Calculated properties

compound; case; functional; remark; result
nitrogen incorporated in place of oxygen in a low-density amorphous InGaZnO₄ network (mass density 5.53 g/cm³); charge -1, as a nitride ion, with N bonded to Ga at 1.88 Å, Ga at 1.88 Å, Zn at 1.97 Å, In at 2.22 Å; DFT-r2SCAN; a learned potential made the glass; "highest local vibrational mode frequency of the defect (harmonic, frozen host) 707 1/cm; net charge on that N (Bader partitioning) -1.58 e"
interstitial O in amorphous In-Ga-Zn-O with an In:Ga:Zn atomic ratio of 3:2:1; charge -2, as an oxide ion, with O bonded to Ga at 1.84 Å, In at 2.08 Å, In at 2.16 Å; DFT-r2SCAN; a learned potential made the glass; "highest local vibrational mode frequency of the defect (harmonic, frozen host) 608 1/cm; net charge on that O (Bader partitioning) -1.29 e"
incorporated water (one molecule, as H2O or two hydroxyls) in amorphous In-Ga-Zn-O with [In]:[Ga]:[Zn] = 1:2:1; charge 0, as two hydroxyls, with O bonded to Ga at 1.83 Å, In at 2.09 Å, and O bonded to In at 2.13 Å, In at 2.28 Å; DFT-r2SCAN; a learned potential made the glass; "highest local vibrational mode frequency of the defect (harmonic, frozen host) 3732 1/cm; avg. Bader charge per atom of that O -1.27 e"
interstitial F in amorphous In-Ga-Zn-O with an In:Ga:Zn atomic ratio of 2:1:2; charge -1, as a fluoride ion, with F bonded to Zn at 2.06 Å, Zn at 2.09 Å, In at 2.37 Å; DFT-r2SCAN; a learned potential made the glass; "highest local vibrational mode frequency of the defect (harmonic, frozen host) 357 1/cm; net charge on that F (Bader partitioning) -0.80 e"
substitutional N at the O site in amorphous Ga₂O₃; charge -1, as a nitride ion, with N bonded to Ga at 1.81 Å, Ga at 1.83 Å, Ga at 1.85 Å; DFT-r2SCAN; a learned potential made the glass; "highest local vibrational mode frequency of the defect (harmonic, frozen host) 884 1/cm; net charge on that N (Bader partitioning) -1.64 e"
interstitial O in amorphous In-Ga-Zn oxide (In:Ga:Zn = 3:1:1); charge -2, as an oxide ion, with O bonded to In at 2.03 Å, In at 2.13 Å, In at 2.20 Å; DFT-r2SCAN; a learned potential made the glass; "highest local vibrational mode frequency of the defect (harmonic, frozen host) 587 1/cm; net charge on that O (Bader partitioning) -1.28 e"
interstitial F in amorphous Ga-Zn oxide (Ga:Zn = 1:2); charge -1, as a fluoride ion, with F bonded to Ga at 1.95 Å, Zn at 2.09 Å, Zn at 2.41 Å; DFT-r2SCAN; a learned potential made the glass; "highest local vibrational mode frequency of the defect (harmonic, frozen host) 442 1/cm; net charge on that F (Bader partitioning) -0.81 e"
substitutional N at the O site in amorphous In₂O₃; charge -1, as a nitride ion, with N bonded to In at 2.10 Å, In at 2.10 Å, In at 2.13 Å, In at 2.32 Å; DFT-r2SCAN; a learned potential made the glass; "highest local vibrational mode frequency of the defect (harmonic, frozen host) 612 1/cm; net charge on that N (Bader partitioning) -1.47 e"